When the thermal ALD process Ni(CH₂CHCH₂)₂ → SiH₂Cl₂ for NiSi on NiSi(010) with mixed Ni/Si termination, axes b < a < c (doses: 10 Pa for 2 s then 100 Pa for 10 s, with 5 s purges) is calculated with a mean-field microkinetic model on optB88-vdW//rev-vdW-DF2 (worse than guessing on published processes) (remark: this model missed its lab check; growth from the precursor alone may be false; the precursor already loosens a ligand as it lands; the model has no sink for the precursor's carbon, so any that stays limits growth; saturation is unsure, as dense layers rebuild the surface; unlimited, CVD-like growth from an endless supply of gas, off the film's composition, with solid C favoured), the net GPC (Ni, 300 °C) is 96 atoms/nm², the net GPC (Si, 300 °C) is 7.8 atoms/nm², the net GPC (Ni, 400 °C) is 5300 atoms/nm² and the net GPC (Si, 400 °C) is 89 atoms/nm².